DFT results

Within r2SCAN, tetragonal scheelite BiVO4 in I41/a is found to have an average Bader volume of Bi of 16.2 Å3, an average Bader volume of V of 7.1 Å3 and an average Bader volume of O of 13.2 Å3.

YAsS in P4/nmm, tetragonal was studied in r2SCAN, where its average Bader volume of Y equals 14.2 Å3, its average Bader volume of As equals 22.6 Å3 and its average Bader volume of S equals 25.2 Å3.

Within r2SCAN, Ca2Pt3CuSn4 in P-4m2, tetragonal is found to have an average Bader volume of Ca of 15.0 Å3, an average Bader volume of Pt of 28.3 Å3, an average Bader volume of Cu of 17.5 Å3 and an average Bader volume of Sn of 22.1 Å3.

Na2SiO2(OH)2·4H2O in P-1, triclinic was studied in r²SCAN+rVV10, where its average Bader volume of Na equals 8.9 Å3, its average Bader volume of H equals 1.6 Å3, its average Bader volume of Si equals 2.9 Å3 and its average Bader volume of O equals 19.0 Å3.

MnSb2F12 in P-1, triclinic was studied in r²SCAN+U+rVV10, where its average Bader volume of Mn equals 9.9 Å3, its average Bader volume of Sb equals 8.3 Å3 and its average Bader volume of F equals 14.4 Å3.

Within r2SCAN, ZrTi3Ni12 in P4/mmm, tetragonal is found to have an average Bader volume of Zr of 11.8 Å3, an average Bader volume of Ti of 8.9 Å3 and an average Bader volume of Ni of 12.5 Å3.

Eu2Os2Si2B in C2/m, monoclinic was studied in r2SCAN, where its average Bader volume of Eu equals 18.9 Å3, its average Bader volume of Os equals 23.7 Å3, its average Bader volume of Si equals 17.4 Å3 and its average Bader volume of B equals 11.3 Å3.

ScFe6Si6 in P6/mmm, hexagonal was studied in r2SCAN, where its average Bader volume of Sc equals 10.1 Å3, its average Bader volume of Fe equals 11.1 Å3 and its average Bader volume of Si equals 14.3 Å3.

Within r2SCAN, Ti2VSi6 in C222, orthorhombic is found to have an average Bader volume of Ti of 9.5 Å3, an average Bader volume of V of 10.2 Å3 and an average Bader volume of Si of 15.3 Å3.

Within r2SCAN, Sr2PtAg2 in Cmcm is found to have an average Bader volume of Sr of 20.3 Å3, an average Bader volume of Pt of 31.1 Å3 and an average Bader volume of Ag of 30.8 Å3.

ScMg14Zr in P4/mmm, tetragonal was studied in r2SCAN, where its average Bader volume of Sc equals 19.5 Å3, its average Bader volume of Mg equals 19.7 Å3 and its average Bader volume of Zr equals 61.7 Å3.

Rb3MgMn2F9 in P-3m1, trigonal was studied in r²SCAN+U, where its average Bader volume of Rb equals 22.3 Å3, its average Bader volume of Mg equals 4.5 Å3, its average Bader volume of Mn equals 9.8 Å3 and its average Bader volume of F equals 14.2 Å3.

K2PbPuCl8 in P2/m, monoclinic was studied in r²SCAN+U, where its average Bader volume of K equals 22.0 Å3, its average Bader volume of Pb equals 25.7 Å3, its average Bader volume of Pu equals 18.2 Å3 and its average Bader volume of Cl equals 37.1 Å3.

RbTlSe in P3m1, trigonal was studied in r²SCAN+rVV10, where its average Bader volume of Rb equals 30.2 Å3, its average Bader volume of Tl equals 38.3 Å3 and its average Bader volume of Se equals 39.9 Å3.

Sr2ZnMoO6 in C2/m, monoclinic was studied in r2SCAN, where its average Bader volume of Sr equals 15.8 Å3, its average Bader volume of Zn equals 8.3 Å3, its average Bader volume of Mo equals 8.2 Å3 and its average Bader volume of O equals 12.7 Å3.

Cs2Li3GaO4 in Ibam, orthorhombic was studied in r2SCAN, where its average Bader volume of Cs equals 30.1 Å3, its average Bader volume of Li equals 3.0 Å3, its average Bader volume of Ga equals 8.9 Å3 and its average Bader volume of O equals 17.6 Å3.

Within r2SCAN, Ti2FeNiRh2Al2 in P-4m2 is found to have an average Bader volume of Ti of 9.1 Å3, an average Bader volume of Fe of 15.3 Å3, an average Bader volume of Ni of 15.4 Å3, an average Bader volume of Rh of 22.1 Å3 and an average Bader volume of Al of 6.5 Å3.

chromium(III) tantalate in C2/m, monoclinic was studied in r²SCAN+U, where its average Bader volume of Cr equals 7.8 Å3, its average Bader volume of Ta equals 9.6 Å3 and its average Bader volume of O equals 14.0 Å3.

Within r²SCAN+rVV10, BaP in Pbca, orthorhombic is found to have an average Bader volume of Ba of 29.6 Å3 and an average Bader volume of P of 35.1 Å3.

Within r2SCAN, V4MnRu in Cmmm is found to have an average Bader volume of V of 11.3 Å3, an average Bader volume of Mn of 13.8 Å3 and an average Bader volume of Ru of 19.0 Å3.

Within r2SCAN, Sr2Pd3Au in R-3m, rhombohedral is found to have an average Bader volume of Sr of 18.0 Å3, an average Bader volume of Pd of 21.7 Å3 and an average Bader volume of Au of 23.8 Å3.

C14H14N4S4 in C2/c, monoclinic was studied in r²SCAN+rVV10, where its average Bader volume of C equals 9.9 Å3, its average Bader volume of H equals 6.1 Å3, its average Bader volume of N equals 14.8 Å3 and its average Bader volume of S equals 25.6 Å3.

Ti6C4Bi in Cmcm, orthorhombic was studied in r2SCAN, where its average Bader volume of Ti equals 9.5 Å3, its average Bader volume of C equals 13.8 Å3 and its average Bader volume of Bi equals 27.9 Å3.

RhPtGe2 in Pmc2_1, orthorhombic was studied in r2SCAN, where its average Bader volume of Rh equals 16.4 Å3, its average Bader volume of Pt equals 19.2 Å3 and its average Bader volume of Ge equals 13.7 Å3.

In2GaNpCl6 in R3 was studied in r²SCAN+U, where its average Bader volume of In equals 35.0 Å3, its average Bader volume of Ga equals 25.1 Å3, its average Bader volume of Np equals 21.6 Å3 and its average Bader volume of Cl equals 34.5 Å3.

Within r2SCAN, Hf3Ag5 in P4/mmm, tetragonal is found to have an average Bader volume of Hf of 19.9 Å3 and an average Bader volume of Ag of 18.5 Å3.

La2Se2S in Cmc2_1, orthorhombic was studied in r²SCAN+rVV10, where its average Bader volume of La equals 22.2 Å3, its average Bader volume of Se equals 33.6 Å3 and its average Bader volume of S equals 27.9 Å3.

Th3PuN6 in P-1 was studied in r2SCAN, where its average Bader volume of Th equals 19.9 Å3, its average Bader volume of Pu equals 15.1 Å3 and its average Bader volume of N equals 16.0 Å3.

Within r²SCAN+U, SrCoO3 in Pna21 is found to have an average Bader volume of Sr of 16.3 Å3, an average Bader volume of Co of 6.6 Å3 and an average Bader volume of O of 12.6 Å3.

IrB in P-6m2 was studied in r2SCAN, where its average Bader volume of Ir equals 15.2 Å3 and its average Bader volume of B equals 6.4 Å3.

Within r2SCAN, Ta3Ru in Pm-3n, cubic is found to have an average Bader volume of Ta of 15.6 Å3 and an average Bader volume of Ru of 20.9 Å3.

Within r²SCAN+rVV10, CaN2F2 in C2/m, monoclinic is found to have an average Bader volume of Ca of 12.4 Å3, an average Bader volume of N of 18.1 Å3 and an average Bader volume of F of 16.9 Å3.